{"compound": "WC", "space_group": "P-6m2", "system": "free-standing 2.41 nm thick (0001) film, 17 atomic layers, both faces W-terminated, 300 K, current along [11-20]", "method": "RPBE on rescaled r2SCAN geometries", "remark": "not checked against measurements", "ballistic conductance per unit width at E − EF = -0.2 eV [G₀/nm]": 13.3, "ballistic conductance per unit width at E − EF = -0.1 eV [G₀/nm]": 11.4, "ballistic conductance per unit width at E − EF = +0.1 eV [G₀/nm]": 8.93, "ballistic conductance per unit width at E − EF = +0.2 eV [G₀/nm]": 8.03}
{"compound": "substitution step from [NbO(OH)₄(H₂O)]⁻ to [NbO(H₃SiO₄)(OH)₃(H₂O)]⁻ in water (H₄SiO₄ consumed, H₂O released)", "system": "ligand, in any protonation state: silicate", "method": "r2SCAN-D4/SMD//B3LYP-D4 with no outer waters", "remark": "not checked against measurements, and ωB97M-V/SMD's mean absolute error on binding constants is 8.1 log units", "log10 equilibrium constant (25 °C)": 4.4}
{"compound": "gaseous IrCp(thf)⁺", "system": "doublet, cation of: (cyclopentadienyl)(tetrahydrofuran)iridium", "method": "ωB97X-D3(BJ)", "zero-point energy [eV]": 5.583}
{"compound": "amorphous InGaZnO₄ generated with a cooling rate of 270 K/ps", "system": "O atom (bonded to 2 In and 1 Ga; 2.82 Å from the defect) at an O vacancy holding one H (charge -1; as H on metal; the missing O was bonded to 2 In, 1 Ga and 1 Zn; nearest metals Ga at 1.8 Å, Zn at 1.9 Å, In at 2.3 Å, In at 3.5 Å and In at 3.6 Å)", "method": "r²SCAN", "remark": "such values missed their lab check; a learned potential made the glass; metals trap two of the electrons, and in HSE06 such forms are almost never as stable as charge +1; includes a lasting rearrangement of the glass", "¹⁷O quadrupole coupling constant (C_Q) [MHz]": 5.62, "EFG asymmetry parameter η": 0.48}